[PBEsol ΔSCF on r2SCAN+rVV10 geometries] bare, unpassivated (110) NiAl, C atom (bonded to 3 H and N; one of 8 alike) of intact adsorbed Hf(NMe2)4, coverage 1.08 per nm² (remark: not checked against measurements): core-level C 1s binding-energy shift (relative to C bonded to 3 H and N in gaseous Hf(NMe2)4, a mean over 8 such atoms, after adding the adsorbate-free surface's work function) = -0.77 eV
[HSE06 ΔSCF on r2SCAN+rVV10 geometries] amorphous Si3N4 with NH2 and NH surface densities of 4.3 and 4.3 nm⁻², respectively, C atom (in a molecule with no bond to the surface; bonded to 2 H and 2 C; 1.5 Å above the adsorbate-free surface's top heavy atom) of intact adsorbed Ru(EtCp)2, coverage 0.86 per nm² (remark: not checked against measurements; one small patch, and a learned potential made the glass; the surface is metastable, as it has a lower form): core-level C 1s binding-energy shift (relative to C bonded to 2 H and 2 C in gaseous Ru(EtCp)2) = -1.45 eV